Calculated properties

Calculations on diffusion of the interstitial O along the (114)[1-10] symmetric tilt grain boundary in C11b WSi2 with r²SCAN (remark: not checked against measurements) yield a point-defect segregation energy from bulk WSi2 (negative if exothermic) of -2.86 eV.